Calculated properties

At the HISS level, MgLa3Al2 [#123] shows a near-Fermi-level density of states (DOS, window half-width ≈ 0.4 eV) of 0.516 states/eV per atom.
At the r2SCAN level, Lu4Te3S2O2 [#5] shows a harmonic average of the effective mass of holes over crystal directions of 0.316 m_0.
According to r2SCAN, the (110) surface of Hf2ZrO [Pnna] (9.4 Å film) has a WF of 3.37 eV.
At the HSE06 level, Ge replacing Al in HfPdAgAl [#216] (1 in every 8 substituted) shows a substitution energy of 0.65 eV.